Simulation summary

- GaAlSTeSe (P1, #1), under biaxial strain of -1% in the (100) plane: rSCAN electron effective mass 0.32 m_e
- C₂₈H₂₄N₂O₄S₄ (P1̄, #2), P = 2 GPa: r2SCAN+rVV10 (remark: doubtful: the cell isn't fully relaxed) electron effective mass 1.65 m_e
- C₁₀H₁₀F₆ClN₂P (C2/m, #12), [100]–[010] shear strain: +1.5%: r2SCAN+rVV10 (remark: doubtful) electron effective mass 3.23 m_e
- SrLaInO₄ (I4mm, #107): TPSS (remark: doubtful) electron effective mass 0.38 m_e
- niobium oxydiiodide (NbOI₂) (C2/m, #12): SCAN+rVV10 (remark: doubtful) electron effective mass 0.94 m_e
- Na₂YScTe₄ (P2/m, #10): N12-SX (remark: doubtful) electron effective mass 0.47 m_e
- Cs₃NbO₄ (Imm2, #44), +1.5% equibiaxial strain in (001), other strain components zero: DFT-HSE06 electron effective mass 0.55 m_e
- dinickel orthosilicate spinel, under biaxial strain of +2% in the (001) plane: DFT-r2SCAN (remark: doubtful) electron effective mass 1.40 m_e
- Al₃N₂As (R32, #155): r2SCAN+rVV10 electron effective mass 0.29 m_e
- Pb3O4 (Pbam): DFT-PBEsol electron effective mass 0.57 m_e
- C₁₈H₁₀I₂N₂ (P2₁/c, #14): PBEsol+D3(BJ) (remark: doubtful) electron effective mass 3.61 m_e
- K₂Zn₂STeSe (Cm, #8): DFT-r2SCAN (remark: doubtful) electron effective mass 0.37 m_e
- Bi₂Si₂O₇ (C2/m, #12), under biaxial strain of -0.5% in the (001) plane: mBJ electron effective mass 0.79 m_e
- Pb₂Zn₃S₅ (R3m, #160), P = 3 GPa: DFT-PBEsol electron effective mass 0.77 m_e
- C₁₄H₈Se₂ (Pbca, #61), P = 4 GPa: rVV10 electron effective mass 1.40 m_e
- K₂CdSiSe₄ (I4̄2m, #121): DFT-r2SCAN electron effective mass 0.24 m_e